DFT (PBE) run on SnSi3 (Fmm2), -1.5% biaxial strain in the (010) plane finished: strain-induced change in total energy = 4.650 meV per atom, mean in-plane normal stress in the tension-positive convention = -1.993 GPa
hybrid DFT (HSE06) run on ZrHfSi₂O₈ (Pmmm), lattice fixed to that of HfTiSi₂O₈ finished: theoretical electronic band gap = 3.6 eV